First-principles data

| Compound | Symmetry | System | Theory | Remark | Result |
|---|---|---|---|---|---|
| oxidative addition Pt(CH3)2(g) + HF(g) → PtH(CH3)2F(g) | - | - | transition-state theory with Eckart tunneling on PBE0-D3(BJ)//ωB97X-D3(BJ) | the same calculation in ωB97M-V missed its lab check on rates; may be far slower at low pressure | common logarithm of the high-pressure limiting rate coefficient in cm³ molecule⁻¹ s⁻¹ at 100 °C -19.6; common logarithm of the high-pressure limiting rate coefficient in cm³ molecule⁻¹ s⁻¹ at 200 °C -18.1; common logarithm of the high-pressure limiting rate coefficient in cm³ molecule⁻¹ s⁻¹ at 300 °C -17.1; common logarithm of the high-pressure limiting rate coefficient in cm³ molecule⁻¹ s⁻¹ at 400 °C -16.4 |
| silicon carbide | No. 186 | boron interstitial at the 90-degree Si-core basal-plane Shockley partial, 4H polytype, Burgers vector 1/3⟨1-100⟩, line along ⟨11-20⟩, glide plane (0001), core structure: glide set, with the single-period reconstruction, one defect per 12.3 Å of line | HSE06 on r2SCAN geometries | the same calculation in r2SCAN missed its lab check in Si | Eb to the dislocation (Eb > 0 attractive), EF − E_VBM = 0.76 eV 1.97 eV; Eb to the dislocation (Eb > 0 attractive), EF − E_VBM = 2.61 eV 4.69 eV |
| amorphous Ga-Zn oxide (Ga:Zn = 2:1) | - | Zn atom (bonded to 4 O; 3.41 Å from the defect) at interstitial H (charge +1; as a hydroxyl; nearest metals Zn at 2.4 Å, Zn at 2.5 Å, Ga at 2.6 Å, Zn at 2.7 Å and Ga at 3.0 Å) | HSE06 on r2SCAN geometries | such values missed their lab check; a learned potential made the glass; includes a lasting rearrangement of the glass | C_Q(⁶⁷Zn) -28.4 MHz |
| intermediate complex in the ligand exchange PtF6 + SiCl4 → PtClF5 + SiCl3F in the gas phase | - | triplet, whose only reacting bonds are the old Pt-F and the new Si-F | ωB97X-D3(BJ) | - | entropy change from the isolated reactants at 298 K and 1 bar -106.5 J/(mol K); net charge of the first reactant fragment from Hirshfeld population analysis -0.31 e; total spin population on the atoms of the first reactant 1.00 |